DFT (LDA) gives beta′-Mg9Si5 (remark: doubtful: it includes the strain energy of another functional's geometry) an E_f of -0.14 eV atom⁻¹.
DFT-PBEsol gives Pb4Sn4Se2Te3S3 (C2/m) an E_f of -0.41 eV atom⁻¹.
hybrid DFT (HSE06) predicts that Sc6NiZn5 (Cmmm) (remark: doubtful: it includes the strain energy of another functional's geometry) has an E_f of -0.41 eV atom⁻¹.
vdW-DF-C09 gives Ca2LaCu4Ga2 (C2/m) (remark: doubtful: it includes the strain energy of another functional's geometry) an E_f of -0.28 eV atom⁻¹.
PET-MAD-S 1.6 (machine-learned potential) gives LaPt4Zn2Al (R-3m) an E_f of -0.92 eV atom⁻¹.
DFT (r2SCAN) gives Zr5GaCdIn (Ima2) an E_f of -0.34 eV atom⁻¹.
DFT (r2SCAN) predicts that Al2C (P63/mmc) has an E_f of -0.11 eV atom⁻¹.
DFT (r2SCAN) predicts that B5P2AsBiSb (P1) has an E_f of 0.08 eV atom⁻¹.